Calculated properties

* AlHF$_{2}$(ads) → AlHF(ads) + F(ads) on Al-terminated Ni$_{2}$Al$_{3}$(10$\bar{1}$1): harmonic transition-state theory on RPBE//rev-vdW-DF2 log10 of the rate constant of the forward reaction in s⁻¹ at 200 °C 8.2, log10 of the rate constant of the forward reaction in s⁻¹ at 300 °C 9.1, log10 of the rate constant of the forward reaction in s⁻¹ at 400 °C 9.8, log₁₀(k_−1/s⁻¹), reverse step, per site with θ = 1 for each reacting adsorbate, T = 300 °C 8.5, log10 of the reactive sticking coefficient at 300 °C 0.0
* reaction RhCl(CO)2* → Rh(CO)2* + Cl* on Si-terminated MnP-type RhSi(011) (axes b < a < c) precovered with 7.6 Cl per nm², 1.58 nm² surface supercell: harmonic transition-state theory on optB88-vdW//rev-vdW-DF2 (remark: the same calculation in rev-vdW-DF2 missed its lab check on clean surfaces' barriers; the layer rearranges into a higher form than its reference, and a lower one may exist; an adsorbed state may be short-lived; may be too fast, as any rise to the separated fragments isn't counted) log10 of the rate constant of the forward reaction in s⁻¹ at 200 °C 12.5, log10 of the rate constant of the forward reaction in s⁻¹ at 300 °C 12.6, log10 of the rate constant of the forward reaction in s⁻¹ at 400 °C 12.7
* reaction Rh(PF3)* → Rh* + PF3* on Al/Rh-terminated RhAl(110) precovered with 11.9 Al per nm², 1.01 nm² surface supercell: harmonic transition-state theory on rev-vdW-DF2 (remark: this method missed its lab check on clean surfaces' barriers) log10 of the rate constant of the forward reaction in s⁻¹ at 200 °C 6.2, log10 of the rate constant of the forward reaction in s⁻¹ at 300 °C 7.5, log10 of the rate constant of the forward reaction in s⁻¹ at 400 °C 8.4, log₁₀(k_−1/s⁻¹), reverse step, per site with θ = 1 for each reacting adsorbate, T = 300 °C 11.6
* N$_{2}$H$_{4}$* dissociation to 2 NH$_{2}$* on the Mo(321) surface covered with 1.2 C$_{6}$H$_{6}$ per nm², 1.67 nm² surface supercell: harmonic transition-state theory on optB88-vdW//rev-vdW-DF2 (remark: the same calculation in rev-vdW-DF2 missed its lab check on clean surfaces' barriers; no saddle was found on the path) log10 of the rate constant of the forward reaction in s⁻¹ at 200 °C 12.4, log10 of the rate constant of the forward reaction in s⁻¹ at 300 °C 12.6, log10 of the rate constant of the forward reaction in s⁻¹ at 400 °C 12.8, log₁₀(k_−1/s⁻¹), reverse step, per site with θ = 1 for each reacting adsorbate, T = 300 °C -19.6